Computed values

formula	symmetry	system	theory	remark	result
B4AsP3	P-43m, #215	-	r²SCAN	-	orientationally averaged effective hole mass (harmonic average) 0.260 m₀; modulus of rigidity (Hill average) 164.4 GPa; modulus of elasticity (Hill average) 369.1 GPa; largest normal-mode wavenumber at the simulation cell's Brillouin-zone center 796.8 cm⁻¹; mixing energy relative to BP and BAs in the F-43m structure 12.41 meV atom⁻¹; Poisson's ratio (Voigt–Reuss–Hill average) 0.123
BiFr2F6	-	(10-11) film, thickness t ≈ 8 Å (ordered-cell indices), Br substitution at the outermost F sites	r²SCAN	doubtful	electron work function 6.57 eV
(100)-oriented ordered Ga0.2Al0.8As0.8Sb0.2 surface	I-4m2, #119	4.1 Å thick film	SCAN+rVV10	-	valence band maximum below the vacuum level 5.24 eV
AlNiIrY2	Imm2, #44	neutral point defect V_Ni, 30 atoms per supercell, pure elements as reference	MACE-MPA-0 (machine-learned potential)	-	ΔE_f 1.80 eV
CdHgZnSe3	Cm	-	PET-OMat-S (machine-learned potential)	-	cell volume per atom 27.9 Å^3/atom
Ti3Se4	C2/m	(110) surface, 13.3 Å film	r²SCAN	-	average distance from each atom to its closest neighbor 2.497 angstrom; separation of the film's two opposite outermost atomic planes 13.00 angstrom; closest atom–atom distance 2.397 angstrom
AsSeCl	-	neutral point defect V_Cl in a sheet, supercell size: 36 atoms	TASK	doubtful	electron affinity χ 4.76 eV
Al2In	P-3m1, #164	-	r²SCAN	-	E_form 0.19 eV per atom